Calculated properties

Q: What does a collision-limit estimate on ωB97M-V//PBE0-D3(BJ) with Lindemann falloff give for the gas-phase reaction Ir(MeCp)(cod) → Ir(cod) + MeCp (cod: 1,5-cyclooctadiene) (remark: not checked against measurements)?
A: The log10 of an upper bound on the rate constant in s⁻¹ (300 °C, in 100 Pa of N2) is -22.3.

Q: What does DD-PBE0 on HSE06 geometries give for arsenic incorporated on the silicon sublattice adjacent to a hydrogen interstitial defect in alpha-quartz SiO2 (charge -1, spin 1/2, about C1 symmetry, nucleus: Si with 4 O at 1.60 to 1.63 Å, 3.04 Å from the atom with the most spin) (remark: this charge is never the stable one; the isotropic part lacks core polarization)?
A: The isotropic ²⁹Si hyperfine coupling a is -10.7 MHz and the axial ²⁹Si hyperfine coupling b (A∥ = a + 2b) is -0.99 MHz.

Q: What does r2SCAN give for nitrogen incorporated in place of oxygen in an amorphous oxide of In, Ga and Zn in the atomic ratio 1:1:4 (at an O site originally bonded to Zn at 1.91 Å, Zn at 1.95 Å, Zn at 1.96 Å, In at 2.18 Å) (remark: a learned potential made the glass; not checked against measurements, and a related check on crystals missed; one site in one model; in a larger cell the conduction band may take its electrons)?
A: The reaction energy of filling the O vacancy (negative if favourable) (from ½N2, charge 0 when empty and -1 when filled, Fermi level at the conduction band minimum) is 0.94 eV and the reaction energy of filling the O vacancy (negative if favourable) (from ½N2, charge +2 when empty and -1 when filled, Fermi level at the conduction band minimum) is 1.10 eV.

Task: estimate the r2SCAN+rVV10 result for a shorted capacitor of tetragonal (P4mm) BaTiO3 (001) between RuO2-ended SrRuO3(001) electrodes (17 cation planes thick, ending in BaO, cubic perovskite SrRuO3 strained to fit the film, abrupt single-domain model, with Ca in place of all the outermost cations at its top interface, polarized toward the top interface, planes counted from the interface that the polarization points away from) (remark: not checked against measurements).
Answer: density of states at the Fermi level in cation plane 13 3.1e-05 per eV per cation, density of states at the Fermi level in cation plane 14 0.0045 per eV per cation, density of states at the Fermi level in cation plane 15 0.0014 per eV per cation, density of states at the Fermi level in cation plane 16 0.063 per eV per cation and density of states at the Fermi level in cation plane 17 0.049 per eV per cation